DFT results

| Formula | Space group | Case | Method | Remark | Result |
|---|---|---|---|---|---|
| amorphous InZnO_x (In/Zn = 1/5) | - | Zn atom (bonded to 4 O at 1.92 to 2.08 Å), pristine, quenched model 2 | HSE06 on r2SCAN geometries | such values missed their lab check; a learned potential made the glass | quadrupole coupling C_Q of ⁶⁷Zn 22.4 MHz |
| hydrogenated amorphous SiCN with 39 atomic percent hydrogen (simulated as Si36N22C28H54) | - | reaction Si-H + H2O → Si-OH + H2 of one molecule with one Si-H bond, single site chosen for low TS energy, bond length: 1.5 Å, attacked Si coordination: 1 H + 1 N + 2 C, leaving H coordination: 1 Si | r2SCAN on r2SCAN+rVV10 geometries | barely checked against measurements; the glass is a bond-switching model; probably about 0.2 eV too low, to judge by coupled cluster on molecules | transition-state energy (relative to the free gas and the empty glass) 1.38 eV; activation barrier (from the molecule's lowest state beside the bond) 1.70 eV |
| amorphous Al2O3 film surface with an areal OH density of 7.2/nm² | - | tricarbonyl(trimethylenemethane)ruthenium adsorbed on a full inhibitor layer of bis(dimethylamino)dimethylsilane (bound by SiMe2(NMe2)2 + H* → SiC4H12N* + C2H7N; 1.8 per nm²), 1.11 nm² supercell | rev-vdW-DF2//r2SCAN+rVV10 | not checked against measurements; one patch of a glass that a learned potential made; the slab has a lower form | molecular adsorption energy (negative if bound) -0.49 eV |
| the aqueous cleavage of the Si-C bond of Si(OH)3-CH2SiH3 (a cluster model of SiC or SiCO) by water | - | 2 further explicit waters, in pure water, direct path with no adduct | ωB97M-V/SMD//B3LYP-D4 | this method missed its lab check | gas-phase electronic part of the Gibbs energy barrier at 25 °C 140.4 kJ/mol; continuum solvation part of the Gibbs energy barrier at 25 °C -0.4 kJ/mol; zero-point part of the Gibbs energy barrier at 25 °C 3.8 kJ/mol; thermal enthalpy part of the Gibbs energy barrier at 25 °C -6.3 kJ/mol; entropic (-TΔS) part of the Gibbs energy barrier at 25 °C 53.9 kJ/mol |
| amorphous InGaO_x (In/Ga = 3/1) | - | O atom (bonded to 3 Ga; 2.64 Å from the defect) at an O vacancy holding two H (charge 0; as two H on metals; the missing O was bonded to 1 In and 2 Ga; nearest metals Ga at 1.8 Å, In at 2.2 Å, Ga at 2.5 Å, Ga at 2.9 Å and Ga at 3.5 Å) | r2SCAN | such values missed their lab check; a learned potential made the glass | quadrupole coupling C_Q of ¹⁷O 6.13 MHz; field-gradient asymmetry η 0.25 |
| a free-standing (110) film of 4 cation layers cut from non-polar orthorhombic (Pbcn) ZrO2 | - | indexed on a 5.0 × 5.6 × 5.2 Å cell, with 2 H2O taken up on each face per 39 Å² cell | one-shot HSE06 on r2SCAN+rVV10 orbitals and geometries | not checked against measurements; the Pbcn crystal isn't quite a minimum; it may have no barrier to the lower form; sensitive to the arrangement of H; only metastable; the k-mesh can miss a band edge | ionisation energy (mean of both faces) 7.39 eV; electron affinity (mean of both faces) 1.46 eV; calculated band gap (counting any surface states) 5.93 eV |
| cyclo[C(CH)CHCHCHCHCH] adsorbed on Mo(110) | - | - | rev-vdW-DF2 | this method missed its lab check | formation energy (against CH4(g) and H2(g)) 4.81 eV |
| bixbyite indium sesquioxide | - | vacancy on the O sublattice, zero net charge | PBEsol (partly with r2SCAN force constants) + T-matrix and Boltzmann transport | the same calculation in r2SCAN missed its lab check; a lower structure may have been missed; this charge state may not be the stable one | lattice thermal conductivity at 300 K (1e17 defects/cm³) 12.8 W/(m K); lattice thermal conductivity at 300 K (1e18 defects/cm³) 12.7 W/(m K); lattice thermal conductivity at 300 K (1e19 defects/cm³) 12.0 W/(m K); lattice thermal conductivity at 300 K (1e20 defects/cm³) 8.94 W/(m K); lattice thermal conductivity at 300 K (1e21 defects/cm³) 4.79 W/(m K) |
| clean C54-TiSi2(001) | - | C atom (in C2H6AlCl; bonded to 3 H and Al, and to Ti of the surface; one of 2 alike) of reacted AlMe2Cl (inserted into a surface bond), surface coverage 0.64 nm⁻² | r2SCAN ΔSCF on r2SCAN+rVV10 geometries | its lab check passed, but had no case like this; the thin slab distorts; the surface is metastable, as it has a lower form; other products may be lower | core-level C 1s binding energy (from the Fermi level, calibrated to one measured line) 284.01 eV |
| reaction Ru(EtCp)(dmpd)* → Ru(CH3C(CH)CHC(CH2)CH3)(EtCp)* + H* on Ru(0001) precovered with 0.6 dmpd per nm² | - | 1.59 nm² cell, dmpd: 2,4-dimethylpentadienyl | optB88-vdW//rev-vdW-DF2 | the same calculation in rev-vdW-DF2 missed its lab check on clean surfaces' barriers; any barrier to entering the layer is left out | energy of the transition state relative to the gas-phase reactant -0.66 eV |
| one Ga atom on free-standing monolayer 1H-MoS2 with a 21.8° tilt boundary of pentagons and heptagons, with Mo-Mo bonds | - | at the transition state for passing through | r2SCAN+rVV10 | - | deformation energy of the sheet 0.46 eV |
| bare Rh(111) | - | F atom (bonded to Mo; F-Mo 1.85 Å) of intact adsorbed MoF6, coverage 1.01 per nm² | PBEsol ΔSCF on r2SCAN+rVV10 geometries | not checked against measurements | core-level F 1s binding-energy shift (relative to F bonded to Mo in gaseous MoF6, after adding the adsorbate-free surface's work function) -4.32 eV |
| (100) surface of silicon, initially bare with p(2×2) buckled dimers, after addition of 13.5 fluorine atoms per square nanometer | - | one impact of a neutral 25 eV Ar atom, incidence along the surface normal, impact parameter 0.72 Å with respect to F at height 1.0 Å and 1.81 Å with respect to Si at depth 0.2 Å, surface temperature 0 K, depth counted downward from the top host atom | r2SCAN molecular dynamics | one trajectory, not a mean | kinetic energy of the projectile (at 41 fs) 6.13 eV; kinetic energy of the projectile (at 55.1 fs) 2.49 eV; kinetic energy of the projectile (at 105 fs) 1.25 eV; kinetic energy of the projectile (at 158.2 fs) 1.12 eV; kinetic energy of the projectile (at 185.2 fs) 1.18 eV; kinetic energy of the projectile (at 238.8 fs) 1.21 eV |
| surface reaction NH3(ads) + Cl(ads) → NH2(ads) + HCl(ads) on Al/Rh-terminated RhAl(110) | - | - | optB88-vdW//rev-vdW-DF2 | not checked against measurements | reaction energy (each species adsorbed separately) 1.32 eV |
| Sc in place of Al paired with O in place of N at the 180° domain wall on (10-10) in wurtzite AlN | - | the zigzag inversion boundary IDB*, charge +1, defect at (0.333, 0.667, 0) and (0.667, 0.333, 0) of the non-polar parent's cell, one defect per 93 Å² of wall, wall moving held flat | PBEsol on r2SCAN+rVV10 geometries | not checked against measurements; uncorrected for its images' field, which can attract the wall | barrier for the wall to step through the defect (easier direction) 2.307 eV; barrier for the wall to step through the defect (harder direction) 2.322 eV; highest overall climb for the wall to pass the defect (easier direction) 2.982 eV; highest overall climb for the wall to pass the defect (harder direction) 3.040 eV |
| tetragonal strontium titanium oxide | I4/mcm | Al atom occupying a Ti lattice site, charge +1, spin 1, about C1 symmetry, nucleus: O with 1 Al at 1.94 Å, 1 Ti at 2.15 Å and 3 Sr at 2.75 to 2.82 Å, with the most spin, mean of 2 alike | HSE06 | some of the distortion may be the host's own | net p spin on the atom (in its PAW sphere) 0.589 electrons |
| amorphous oxide with a metal composition of In:Ga:Zn = 2:1:2 | - | O atom (bonded to 4 In; 3.43 Å from the defect) at an O vacancy holding two H (charge 0; as two H on metals; the missing O was bonded to 2 In, 1 Ga and 1 Zn; nearest metals Zn at 1.9 Å, In at 2.2 Å, Ga at 2.3 Å, In at 2.6 Å and Zn at 3.1 Å) | LAK on r2SCAN geometries | such values missed their lab check; a learned potential made the glass; includes a lasting rearrangement of the glass | quadrupole coupling C_Q of ¹⁷O -0.78 MHz |
| hexagonal gallium(III) nitride | - | gallium–nitrogen divacancy, most stable geometry for each charge state | DD-r2SCAN | not checked against measurements | lowest principal value of the elastic dipole (positive if it expands the crystal) (charge 0) 7.8 eV; middle principal value of the elastic dipole (positive if it expands the crystal) (charge 0) 10.8 eV; highest principal value of the elastic dipole (positive if it expands the crystal) (charge 0) 11.8 eV |
| α-cristobalite SiO2(101) surface with a single-silanol density of 4.9 nm⁻² | - | reaction O-BCl2* + NH3 → O-BCl(NH2)* + HCl (co-reactant's ligand exchange; following O-H* + BCl3 → O-BCl2* + HCl; the grafted B is bonded to one O of the surface), 1.63 nm² surface cell | transition-state theory on r2SCAN+rVV10 | this method missed its lab check on barriers; the products lie above the transition state | log10 of the rate constant of crossing the barrier in s⁻¹ (from the adsorbed state, 100 °C) 0.4; log10 of the rate constant of crossing the barrier in s⁻¹ (from the adsorbed state, 200 °C) 3.1; log10 of the rate constant of crossing the barrier in s⁻¹ (from the adsorbed state, 300 °C) 4.9; log10 of the rate constant of crossing the barrier in s⁻¹ (from the adsorbed state, 400 °C) 6.2 |
| gaseous AlCl2(NMe3) | - | name: dichloro(trimethylamine)aluminium | PBE0-D3(BJ)//ωB97X-D3(BJ) | not checked against measurements | vertical ionization energy 7.06 eV; adiabatic ionization energy 5.87 eV; vertical electron affinity 0.43 eV; adiabatic electron affinity 1.17 eV; anion vertical detachment energy 2.16 eV |
| fluorinated monoclinic HfO2(-111), with 18.3 F per nm² | - | Ru atom (bonded to 4 O) of intact adsorbed RuO4, coverage 0.76 per nm² | PBEsol ΔSCF on r2SCAN+rVV10 geometries | its lab check passed, but had no case like this; the surface is metastable, as it has a lower form; its calibration, in a metal, may not carry over; a bond of the surface opens; less sure, as electrons probably drifted into a level that the hole pulls down; functionals disagree widely; less sure for a transition metal in a compound | core-level Ru 3d5/2 binding energy (from the vacuum level of the adsorbate-free surface, calibrated to one measured line) 294.37 eV |
| Σ5 (310)[001] symmetric tilt coincidence-site-lattice boundary in CsCl-type NiAl with Ag occupying the Al site | - | solute coverage of one atom per 0.78 nm² | PBEsol | not checked against measurements | Rice-Wang change in the work of separation per solute atom (negative if embrittling) (solute left where the cleavage finds it) 0.20 eV |
| amorphous In-Zn oxide (In:Zn = 2:1) | - | In atom (bonded to 6 O at 2.10 to 2.30 Å), defect-free, quenched sample 2 | r2SCAN with semicore states | such values missed their lab check, which had only other elements; a learned potential made the glass | quadrupole coupling C_Q of ¹¹⁵In -189 MHz |
| TiN | Fm-3m | free-standing 1.83 nm thick (111) film, 15 atomic layers, both faces Ti-terminated | RPBE on rescaled r2SCAN geometries | - | density of states at the Fermi level 0.447 states/(eV atom) |
| Ta | Im-3m | Cl trapped at a vacancy, vacancies in equilibrium, under 1 bar of Cl2, if no compound forms | r2SCAN | not checked against measurements | log10 of the solubility in Cl atoms per host atom (100 °C) -24.0; log10 of the solubility in Cl atoms per host atom (400 °C) -14.9; log10 of the solubility in Cl atoms per host atom (800 °C) -10.7 |
| reaction [WO3(OH)]⁻(aq) ⇌ [WO4]²⁻(aq) + H⁺(aq) | - | - | ωB97M-V/SMD//B3LYP-D4 with 12 explicit outer waters | this method missed its lab check; the method's mean absolute error on like measurements is 1.6 log units | pKa at 25 °C 4.1; standard Gibbs energy of reaction at 25 °C 23.2 kJ/mol |
| regular Si-N bond near the interface of nitrided SiO2 on Si(001) | - | 1.5 Å into the amorphous SiO2 from interface 1, total charge 0, reaction: Si-N + HF → Si-F + H-N | HISS | one path at one site in one model; may include a change elsewhere in the stack; not checked against measurements | energy of the initial state relative to the neutral site alone and HF in the gas 0.39 eV; energy of the final state relative to the neutral site alone and HF in the gas -0.40 eV |
| gaseous HfCp⁻ | - | triplet, anion of: (cyclopentadienyl)hafnium | PBE0-D3(BJ)//ωB97X-D3(BJ) | more diffuse functions might bind the anion more | electronic energy of the singlet relative to the triplet 0.30 eV |
| Mg3Co2Ga7 | C2/c | r2SCAN structure, axes a < c < b | PBEsol + Boltzmann transport with a constant mean free path | the same calculation in r2SCAN missed its lab check; so anisotropic that a polycrystal's value can lie far from the mean | ordinary weak-field Hall coefficient at 295 K (negative if electron-like) (averaged over directions) -0.144 ×10⁻¹⁰ m³/C |
| gas-phase reaction Pt(OAc)2 → Pt(OAc) + OAc | - | - | PBE0-D3(BJ) | - | Pt-O distance to the leaving ligand in the reactant 2.034 Å; total Wiberg-Mayer bond order to the leaving ligand 0.86; Bader charge on the leaving ligand in the reactant -0.45 e; electronic dissociation energy to unrelaxed fragments 481 kJ/mol |
| WSi2 | - | step along [1-10] on the (110) surface, C11b structure, unreconstructed, one layer high, from the vicinal (2 2 -1) surface with terraces 15.6 Å wide, third lowest-energy edge termination in PBEsol at midway chemical potentials, whose least coordinated atom is W with 5 neighbours, with 1 fewer Si atom per period than the crystal and its terraces would have, for the Si atom with 7 neighbours within 3.13 Å | PBEsol | - | outward displacement from the bulk site (normal to the vicinal surface) 0.01 Å; mean change in its bond lengths from the bulk 0.0 % |
| amorphous InGaZnO4 | - | Ga atom (bonded to 4 O at 1.83 to 1.86 Å) (the lower in coupling of 2 such), defect-free, quenched sample 8 | LAK on r2SCAN geometries | such values missed their lab check; a learned potential made the glass | quadrupole coupling C_Q of ⁷¹Ga 11.8 MHz |